First-principles data

At the rVV10 level, Ge2BiSbTe5 (No. 1) (P1 order with 33% unlike pairs) (remark: doubtful: it includes the strain energy of another functional's geometry) shows a relative energy vs. Cm ordering of 0.747 meV per atom. According to WC, AlGaAs2 (No. 8) (remark: doubtful: it includes the strain energy of another functional's geometry) has a relative energy vs. Cm ordering of -0.681 meV per atom. At the GFN1-xTB (tight binding) level, Ga3P2As (No. 8) (Imm2 order) shows a relative energy vs. Cm ordering of -2.162 meV per atom. At the PET-OMat-S (machine-learned potential) level, Hg2SSe (No. 8) shows a relative energy vs. Cm ordering of 1.550 meV per atom. According to optB86b-vdW, Sn5Ge3O8 (No. 99) (P4mm order with 50% unlike pairs) (remark: doubtful: it includes the strain energy of another functional's geometry) has a relative energy vs. Cm ordering of -2.926 meV per atom. According to PBE+D3(BJ), Mg2BrCl3 (No. 6) has a relative energy vs. Cm ordering of -0.068 meV per atom. According to HSE06 hybrid DFT, GeSiN2O (No. 9) (remark: doubtful: it includes the strain energy of another functional's geometry) has a relative energy vs. Cm ordering of 6.464 meV per atom. According to HSE06 hybrid DFT, Zn4Te3S (No. 9) (P1 order with 42% unlike pairs) (remark: doubtful: it includes the strain energy of another functional's geometry) has a relative energy vs. Cm ordering of -3.477 meV per atom. According to GFN1-xTB (tight binding), Ga4PAs2Sb (P1) (P1 order with 60% unlike pairs) has a relative energy vs. Cm ordering of -0.810 meV per atom. At the PW91 level, SnGeBi2Te5 (No. 1) (P1 order with 56% unlike pairs) shows a relative energy vs. Cm ordering of -0.342 meV per atom. According to DFT (PBE), ZnMgO2 (No. 26) has a relative energy vs. Cm ordering of -0.824 meV per atom. According to DFT (PBE), SnGe2Te3 (P1) (P1 order with 56% unlike pairs) has a relative energy vs. Cm ordering of -0.114 meV per atom.